Computed values

DD-r²SCAN run on IGZO (space group P2/m), H(i)-Li(Zn) associate, cation-ordered cell, minimum-energy defect configuration for every charge state (remark: the supercell may bias an open shell's anisotropy; not checked against measurements) finished: lowest principal value of the elastic dipole (positive if it expands the crystal) (charge +1, Fermi level at the valence band top) = -0.4 eV, middle principal value of the elastic dipole (positive if it expands the crystal) (charge +1, Fermi level at the valence band top) = 1.8 eV, highest principal value of the elastic dipole (positive if it expands the crystal) (charge +1, Fermi level at the valence band top) = 7.6 eV